DFT results

With r²SCAN+rVV10, we obtain for K₂UO₄(001) surface (I4/mmm) a depth of the valence band maximum below the vacuum level in semilocal DFT of 4.28 eV and an electron affinity Eea calculated with a semilocal XC functional of 2.04 eV.
Calculations on LiGeSbTe₃ (Cm) with r²SCAN+rVV10 yield a ΔEf of -0.3 eV per atom.
With anisotropic Eliashberg theory in PBEsol, we obtain for SrLa₅Cd₂ (P4/mmm) a Tc (aniso. Eliashberg) of 7.7 K.
With r²SCAN, we obtain for YbBeSi (P6₃/mmc) a ΔEf of -0.5 eV per atom.
Calculations on Na₂Li₇As₃ (I4/mmm) with PBEsol yield an atomic volume of 16 Å³ per atom.
With r²SCAN, we obtain for Mg₂CdP₂ (P3̄m1) an averaged effective mass of the heavier carrier type (electron or hole) of 0.58 m₀.
Calculations on Ir₂BeB₂ (I4/mmm) with anisotropic Eliashberg theory in r²SCAN yield a superconducting transition temperature from anisotropic Eliashberg theory with the r2SCAN functional of 0.0 K.
Calculations on KAgF4 (I4/mcm) with r²SCAN yield a magnetic moment per atom of 0.0 μB/atom.
With anisotropic Eliashberg theory in PBEsol, we obtain for CsCl-type LiHg a Tc (aniso. Eliashberg) of 0.9 K.
Calculations on Rb₂GeBr₂Cl₂ (Fmm2) with HSE06 yield a calculated band-gap energy of 2.5 eV.
Calculations on In₅Sb (P6/mmm) with r²SCAN+rVV10 yield a magnetic moment per atom of 0.0 μB/atom.
Calculations on AcBiI (Cmcm) with r²SCAN+rVV10, from the Fermi surface yield a mean intraband plasma frequency of 3.36 eV.
Calculations on NO₂ClF₂ (P1̄) with r²SCAN+D4 yield a ΔE vs. competing phases of 32 meV atom⁻¹.
Calculations on hexagonal La₂O₂S (P3̄m1) with r²SCAN yield an electron effective mass in the lightest direction of 1.14 m₀, a m*e along the heaviest axis of 1.16 m₀, a DOS effective mass of electrons mde of 1.75 m₀, an energy separation to the next conduction band at the CBM of 1.45 eV, a closest approach in energy of the next band to the lowest conduction band in the vicinity of the CBM of 1.18 eV and a lowest hole effective mass in any crystal direction of 1.50 m₀.
With PBEsol, we obtain for RbTi₂N₃ (P3̄m1) an ε_inf of 11.14, a lowest zone-centre optical mode frequency of 84 cm-1, a highest Γ-point phonon frequency including LO–TO splitting of 659 cm-1 and a mean polar phonon frequency of 183 cm-1.
With r²SCAN+rVV10, we obtain for Na2Ba2Po2O (I4/mmm) a crystal density of 5.75 g cm⁻³, a ΔE vs. competing phases of 29 meV atom⁻¹ and a cohesive energy of 3.81 eV per atom.